Calculated properties

Co(0001) (clean surface), ordered monolayer of the amine C4H11N (R-NH2 → RNH2*, R = butyl), 3.81 molecules per nm², 1 per cell by rev-vdW-DF2 (remark: not checked against measurements; uncertain by about 0.2 μB) => change in slab spin moment due to the molecular overlayer (ferromagnetic state) -0.2 μB per molecule
O at an interstitial site in low-density amorphous InGaZnO4, ρ = 4.75 g cm⁻³, Fermi level at the conduction band minimum, against ½O2 by DD-PBE0 (remark: a learned potential made the glass; not checked against measurements, and a related check on crystals missed) => standard deviation of the defect formation energy across sites (q = 0) 0.21 eV, standard deviation of the defect formation energy across sites (q = -2) 0.34 eV
adsorbate-free Ru (0001) facet, surface Ru atom (bonded to 9 Ru, and to Ta of the adsorbate; level with the adsorbate-free surface's top heavy atom) beside the adsorbed product of the step TaCl5 → TaCl4* + Cl*, coverage 0.99 per nm² by r2SCAN ΔSCF on r2SCAN+rVV10 geometries (remark: its lab check passed, but had no case like this; the product may have lower forms) => Ru 3d5/2 core-level binding energy (CLBE, Fermi-level reference, aligned to one measured peak) 279.73 eV, ruthenium 3d5/2 core-electron binding energy shift (ΔCEBE) from the same level in the substrate -0.27 eV, initial-state component of the Ru 3d5/2 binding energy shift with respect to the substrate line -0.41 eV, final-state (screening) contribution to the Ru 3d5/2 binding energy shift from the substrate line 0.14 eV
restructured a-HfO2 with F after adsorption of 5.0 HF molecules per nm², reaction HF(g) → HF(surface, split or whole), 1.20 nm² cell by RPBE//r2SCAN+rVV10 (remark: not checked against measurements; a rebuilt layer, which a real surface needn't reach; one patch of a glass that a learned potential made) => mean ΔE_rxn from zero up to this coverage -0.74 eV, ΔEr averaged over the coverage interval starting at 3.3 nm⁻² and ending at this coverage -0.45 eV